{"compound": "PdSnTe", "space_group": "Pca21", "method": "r2SCAN meta-GGA", "ρλ along the worst axis [×10⁻¹⁶ Ω m²]": 91.2}
{"compound": "Cu5Zn2Ga2", "space_group": "C2/m", "method": "r2SCAN meta-GGA", "ρλ along the worst axis [×10⁻¹⁶ Ω m²]": 13.1}